FeTaTe3 (space group P21/m), sheet, 2 layers
functional: DFT (LDA)
calculated bandgap: 0.00 eV

PtPS (space group P213, no. 198)
functional: r2SCAN+D3(BJ)
average DOS within approximately ±0.4 eV of the Fermi level: 0.469 states/eV per atom

Mg5Rh4In (space group P4/mmm), neutral Mg interstitial, 40-atom cell
functional: DFT (r2SCAN)
average DOS within approximately ±0.4 eV of the Fermi level: 0.437 states/eV per atom

(110) Sc3RhCo2 surface (space group P4/mmm, no. 123), 8.8-Å-thick slab
functional: DFT-PBEsol
magnetic moment per atom: 0.00 Bohr magnetons per atom